Relaxed structures from a DFT study of the aqueous equilibrium [Ce(C4H4O6)(H2O)6]⁺ + H2O ⇌ [Ce(C4H4O6)(OH)(H2O)6] + H⁺; ligand, in any protonation state: L-tartrate

They can include metastable forms and fragments. Learned potentials proposed many of the starting structures.

A dissolved species with 12 outer waters (4 C, 1 Ce, 43 H and 26 O atoms, doublet), relaxed in B3LYP-D4 in a continuum of water:
74
pbc="F F F"
Ce -0.359 -0.562 0.975
O -0.832 1.887 1.109
C -0.329 2.93 1.61
O 0.372 2.956 2.658
C -0.605 4.252 0.863
O -1.96 4.351 0.463
C 0.332 4.403 -0.365
O 1.681 4.455 0.047
C 0.115 3.28 -1.396
O 1.135 2.629 -1.748
O -1.064 3.065 -1.794
H -0.396 5.086 1.546
H 0.046 5.35 -0.859
O 0.188 -2.597 2.019
O 0.039 -2.286 -1.052
O 1.777 0.54 -0.025
O 0.981 0.272 3.003
O 2.857 -2.886 1.818
O -1.024 0.33 -1.318
H -2.051 3.822 -0.358
H 2.142 3.76 -0.462
H -0.018 -2.711 2.958
H 0.89 -2.027 -1.482
H 0.154 -3.196 -0.686
H 1.536 1.287 -0.617
H 2.54 0.875 0.514
H 1.929 0.02 3.079
H 0.929 1.256 2.965
H 3.076 -3.017 0.868
H 1.863 -2.791 1.866
H -0.692 -0.112 -2.11
H -1.068 1.285 -1.538
O -2.123 -0.159 2.758
H -2.712 -0.885 3.055
H -1.966 0.471 3.5
O -2.62 -1.859 0.317
H -2.331 -2.68 -0.112
H -3.118 -1.375 -0.386
O -3.905 -0.672 -1.825
H -3.661 0.158 -2.305
H -4.852 -0.804 -1.982
O -3.092 1.497 -3.382
H -2.458 0.959 -3.911
H -2.521 2.123 -2.9
O 3.495 -3.37 -0.869
H 4.453 -3.386 -1.013
H 3.167 -2.623 -1.418
O 2.325 -1.177 -2.072
H 1.994 -0.607 -2.811
H 2.27 -0.577 -1.29
O 0.047 -4.618 0.37
H 0.093 -3.93 1.107
H 0.879 -5.109 0.425
O -1.249 -0.185 -4.637
H -1.33 -0.404 -5.577
H -1.459 -1.021 -4.141
O 3.582 -0.659 3.057
H 3.4 -1.524 2.584
H 4.044 -0.88 3.878
O 1.28 0.698 -3.797
H 1.121 1.387 -3.112
H 0.391 0.424 -4.113
O 3.871 1.459 1.409
H 3.929 0.705 2.046
H 4.689 1.422 0.892
O -1.498 1.836 4.558
H -1.047 1.531 5.36
H -0.793 2.252 4.019
O -1.913 -2.295 -3.051
H -2.671 -1.841 -2.625
H -1.225 -2.339 -2.345
O -3.791 -2.361 2.787
H -3.414 -3.181 3.142
H -3.463 -2.31 1.86

A dissolved species with 12 outer waters (4 C, 1 Ce, 43 H and 26 O atoms, doublet), relaxed in B3LYP-D4 in a continuum of water:
74
pbc="F F F"
Ce -0.153 -1.384 0.869
O -0.809 1.006 0.733
C -0.29 2.127 0.985
O 0.607 2.335 1.844
C -0.783 3.318 0.145
O -2.144 3.163 -0.23
C 0.097 3.514 -1.125
O 1.41 3.884 -0.78
C 0.088 2.242 -1.987
O 1.192 1.685 -2.198
O -1.041 1.825 -2.387
H -0.709 4.234 0.746
H -0.381 4.317 -1.71
O 0.46 -3.261 2.17
O 0.156 -3.393 -0.782
O 1.734 -0.505 -0.554
O 1.458 -0.25 2.521
O 3.049 -3.597 1.549
O -1.14 -0.89 -1.623
H -2.174 2.518 -0.967
H 1.988 3.164 -1.099
H 0.046 -4.09 1.885
H 0.645 -3.188 -1.619
H 0.683 -4.08 -0.347
H 1.553 0.27 -1.122
H 2.719 -0.562 -0.47
H 2.416 -0.472 2.451
H 1.349 0.71 2.335
H 3.146 -3.561 0.574
H 2.072 -3.491 1.743
H -0.604 -1.304 -2.316
H -1.16 0.06 -1.869
O -1.464 -0.803 3.109
H -1.208 -1.507 3.757
H -1.189 0.053 3.523
O -2.608 -2.162 0.459
H -2.706 -1.897 -0.471
H -3.234 -1.593 0.968
O 4.427 -0.81 -0.401
H 4.329 -1.737 -0.718
H 4.476 -0.891 0.578
O -0.764 1.614 4.197
H -0.176 1.51 4.96
H -0.187 1.948 3.476
O -3.932 -0.458 2.138
H -4.655 -0.786 2.693
H -3.099 -0.594 2.661
O -2.699 3.721 -3.748
H -2.139 3.07 -3.28
H -2.967 4.347 -3.041
O 1.608 -2.821 -2.997
H 1.516 -3.44 -3.737
H 1.482 -1.909 -3.387
O 1.276 -0.384 -4.064
H 1.3 0.33 -3.385
H 0.388 -0.263 -4.468
O 4.015 -1.227 2.3
H 4.616 -1.285 3.058
H 3.714 -2.161 2.102
O -1.284 0.445 -4.814
H -2.004 -0.193 -4.701
H -1.253 0.941 -3.965
O -3.282 5.357 -1.493
H -2.911 4.63 -0.941
H -4.218 5.406 -1.247
O 3.663 -3.346 -1.224
H 2.97 -3.174 -1.906
H 4.252 -4.011 -1.611
O -0.508 -2.887 4.573
H -0.056 -3.086 3.69
H 0.202 -2.613 5.172
O -3.943 2.362 1.817
H -3.298 2.578 1.113
H -3.93 1.384 1.891
